| Crystal | System | Functional | Remark | Charge state with the lowest formation energy at every E_F in the gap [e] |
|---|---|---|---|---|
| c-Si | selenium on a lattice site neighboring an interstitial nitrogen atom (Se(Si)–N(i)) | HSE06 | shallow levels aren't counted | 1 |
| alpha-GaN | interstitial lithium atom (Li(i)) | HSE06 | shallow levels aren't counted | 1 |